First-principles data

Task: estimate the RPBE result for the (111) LaHg$_2$Bi surface [P4/mmm].
Answer: DFT-RPBE adsorption energy E$_{ad}$ of molecularly adsorbed H$_2$O -0.53 eV

Task: estimate the RPBE result for the (001) surface of Ta6Nb3Te2S3 [P21/m].
Answer: DFT-RPBE adsorption energy E$_{ad}$ of molecularly adsorbed H$_2$O -0.37 eV